Compound	Space group	System	Method	Remark	Result
diplatinum silicide	I4/mmm, #139	point defect Pt_Si	r2SCAN + defect scattering theory	not checked against measurements; spin-orbit coupling would change it	isotropic average of the dilute-limit defect resistivity per at.% 22.1 μΩ cm per at.%; dilute-limit defect resistivity per at.% for current along a 26.7 μΩ cm per at.%; c-axis residual resistivity per atomic percent in the dilute limit 12.8 μΩ cm per at.%
clean C54-TiSi2(001) surface	-	reaction HfCl4 → HfCl3* + Cl* at a full inhibitor layer of 3-hexyne (bound by hexyne → C6H9* + H*; 2.6 per nm²), 1.57 nm² surface unit cell, gas-phase pressure of 10 Pa	transition-state theory on r2SCAN+rVV10	not checked against measurements; an unconfirmed saddle; other bonds change too; the slab has a lower form; with estimated vibrations	activation energy for reaction out of the adsorbed state from the Arrhenius equation at 250 °C 1.25 eV; log10 of the frequency factor for reaction of the adsorbed molecule in s⁻¹ at 250 °C 11.9; base-10 logarithm of the unimolecular rate constant from the adsorbed state in s⁻¹ at 250 °C -0.1; common logarithm of the rate coefficient for the reverse process (per second) at 250 °C 11.3; log10 of the forward rate per site in s⁻¹ at 250 °C, ignoring the reverse reaction -9.2